When an O atom (bonded to C and Si) of intact adsorbed Si(OEt)4 on hydroxylated monoclinic ZrO2(-111), with 4.5 bridging OH per nm² (coverage 0.75 per nm²) is calculated with HSE06 ΔSCF on r²SCAN+rVV10 geometries (remark: not checked against measurements; a bond of the surface opens), the ΔBE(O 1s) vs. O bonded to C and Si in TEOS(g) is -0.76 eV.

We ran PBEsol ΔSCF on r²SCAN+rVV10 geometries on an O atom (in a molecule with no bond to the surface; bonded to H and O; accepting an H bond from O, donating an H bond to O; one of 2 alike) of intact adsorbed H2O2 on (2×1)-reconstructed Si(100) surface with one Si–OH and one Si–H per dimer, all Si–OH on the same side of the row (θ = 0.85 nm⁻²) (remark: not checked against measurements; the surface is metastable, as it has a lower form; at best metastable, as a reacted form is lower; less sure, as electrons probably drifted into a level that the hole pulls down; a charge-transfer final state, so the main line may lie higher) and found that its chemical shift ΔEb of the O 1s photoelectron line, referred to O attached to H and a second O in gas-phase H₂O₂ is -3.49 eV.

We ran PBEsol ΔSCF on r²SCAN geometries on the N-Sr pair (N(O)–Sr(Hf)) in monoclinic hafnia (charge +3, on the O site with 3 Hf at 2.04 to 2.14 Å, atom: O with 1 N at 1.27 Å, 2 Hf at 2.24 to 2.63 Å and 1 Sr at 2.40 Å, 1.3 Å from the defect) (remark: such values missed their lab check; less sure, as charge may have moved towards the hole) and found that its O 1s core-level shift relative to the same site in the perfect crystal is 4.29 eV and its ΔEB(O 1s) relative to the perfect-crystal O site average is 4.05 eV.

When an O atom (in ClMoO2; bonded to Mo, and to W of the surface; one of 2 alike) of the adsorbed product of the step MoO2Cl2 → MoO2Cl* + Cl* on O-covered W(110) (0.50 ML, threefold sites, 2×1) (θ = 0.88 nm⁻²) is calculated with r²SCAN ΔSCF on r²SCAN+rVV10 geometries (remark: not checked against measurements; the product may have lower forms), the BE(O 1s) + Φ(adsorbate-free surface) − BE(O 1s, O bonded to Mo in MoO₂Cl₂ gas) is -3.29 eV, the O 1s BE shift, initial-state part (adsorbate-free surface WF added, reference: O bonded to Mo in gas-phase MoO₂Cl₂) is -0.26 eV and the O 1s BE shift due to final-state effects, referenced to O bound to Mo in MoO₂Cl₂ vapor (WF of the adsorbate-free surface added to the BE) is -3.03 eV.

When an O atom (bonded to 1 Si at 1.60 Å and 1 Al at 1.76 Å with an angle of 131°; 5.1 Å from the defect's centre; 0.5 Å into the amorphous Al2O3 from the interface) at an O vacancy (charge 0; 2.6 Å into the amorphous Al2O3 from the interface) in a stack of a-Al₂O₃/a-SiO₂ stack is calculated with PBEsol ΔSCF on HSE06 geometries (remark: atoms' shifts narrowly missed their lab check; one small model of the interface), the O 1s chemical shift relative to the same atom in the absence of the defect is -0.07 eV, the initial-state term of ΔEB(O 1s) relative to the same atom in the defect-free model is -0.08 eV and the final-state contribution to the O 1s core-level shift relative to the same atom without the defect is 0.01 eV.

When an O atom (neighbours Zn at 2.05 Å (which has 4 O), In at 2.07 Å (5 O), In at 2.15 Å (5 O), In at 2.39 Å (5 O); 3.62 Å from the defect) at an O vacancy holding one H (charge -1; as H on metal; the missing O was bonded to 2 In and 2 Zn; nearest metals Zn at 1.9 Å, In at 1.9 Å, Zn at 2.1 Å, In at 2.4 Å and Zn at 2.7 Å) in amorphous In-Zn oxide (In:Zn = 1:3) is calculated with LAK ΔSCF on r²SCAN geometries (remark: not checked against measurements; a learned potential made the glass; it may ionize in a larger cell; metals trap two of the electrons, and in HSE06 such forms are almost never as stable as charge +1; without the cell's charged background, about 0.2 eV higher per unit of positive charge), the O 1s core-level binding energy shift relative to the O average in the defect-free film is -0.01 eV.

We ran HSE06 ΔSCF on an O atom (bonded to 2 Si at 1.62 to 1.65 Å with an angle of 118°; 4.5 Å from the defect's centre; 0.5 Å into the amorphous SiO2 from the interface) at an O vacancy (charge 0; 1.7 Å into the amorphous SiO2 from the interface) in a stack of 4H-SiC(112̄0) with an overlayer of SiO₂ (remark: atoms' shifts narrowly missed their lab check; one small model of the interface) and found that its O 1s chemical shift relative to the same atom in the absence of the defect is -0.01 eV.

We ran LAK ΔSCF on r²SCAN geometries on an O atom (of a hydroxyl; neighbours Ga at 1.87 Å (which has 4 O), Ga at 1.89 Å (5 O); H at 1.016 Å; 1.02 Å from the defect) at interstitial H (charge +1; as a hydroxyl; nearest metals Ga at 2.3 Å, Ga at 2.6 Å, In at 2.7 Å, Ga at 2.8 Å and In at 3.0 Å) in In-Ga-Zn oxide (amorphous, 1:2:1 metal atomic ratio) (remark: a learned potential made the glass; without the cell's charged background, about 0.2 eV higher per unit of positive charge) and found that its O 1s core-level binding energy shift relative to the O average in the defect-free film is 1.39 eV.

We ran r²SCAN ΔSCF on an O atom (neighbours In at 2.06 Å (which has 4 O), In at 2.13 Å (6 O), In at 2.13 Å (6 O), In at 2.46 Å (6 O)) in amorphous indium zinc oxide with an atomic In:Zn ratio of 5:1 (undefected host, quenched structure no. 5) (remark: not checked against measurements; a learned potential made the glass) and found that its O 1s core-level binding energy shift relative to the O average in the defect-free film is 0.05 eV.

We ran HSE06 ΔSCF on r²SCAN geometries on the O atom (of those within 4 Å) whose 1s level changes most at an O vacancy holding one H (charge -1; with two electrons trapped on metals) in In-Ga-Zn oxide (amorphous, 3:2:1 metal atomic ratio) (remark: not checked against measurements; a learned potential made the glass; without the cell's charged background, about 0.2 eV higher per unit of positive charge; most sites may ionize in a larger cell; some sites include a lasting rearrangement of the glass; most sites are probably less stable than at charge +1) and found that its ΔBE(O 1s) vs. the defect-free film's O mean, avg. of the 3 sites bonded to 3 In + 1 Zn is -0.18 eV and its mean O 1s core-level binding-energy shift over the 5 sites bonded to 1 In, 1 Ga and 1 Zn (relative to the O mean in the defect-free film) is -0.46 eV.

We ran r²SCAN ΔSCF on an O atom (neighbours Ga at 1.84 Å (which has 4 O), Ga at 1.90 Å (4 O), Ga at 1.91 Å (4 O); 2.87 Å from the defect) at an O vacancy holding one H (charge +1; as H on metal; the missing O was bonded to 1 Ga and 2 Zn; nearest metals Zn at 1.6 Å, Zn at 1.9 Å, Ga at 2.8 Å, Ga at 3.2 Å and Ga at 3.4 Å) in amorphous gallium zinc oxide with an atomic Ga:Zn ratio of 1:1 (remark: not checked against measurements; a learned potential made the glass; includes a lasting rearrangement of the glass; without the cell's charged background, about 0.2 eV higher per unit of positive charge) and found that its O 1s core-level binding energy shift relative to the O average in the defect-free film is 0.61 eV.

When an O atom (bonded to 3 Hf at 1.98 to 2.20 Å; 2.8 Å from the defect's centre; 4.6 Å into the amorphous HfO2 from the SiO2/HfO2 interface nearest the channel's upper face) at an O vacancy (charge 0; 3.5 Å into the amorphous HfO2 from the SiO2/HfO2 interface nearest the channel's upper face) in a stack of HfO₂/SiO₂ gate stack on Si(001) is calculated with PBEsol ΔSCF on HSE06 geometries (remark: atoms' shifts narrowly missed their lab check; one small model of the interface; without the defect, a final state kept from drawing electrons into an empty level; a final state kept from drawing electrons into an empty level), the O 1s chemical shift relative to the same atom in the absence of the defect is -0.07 eV, the initial-state term of ΔEB(O 1s) relative to the same atom in the defect-free model is 0.05 eV and the final-state contribution to the O 1s core-level shift relative to the same atom without the defect is -0.12 eV.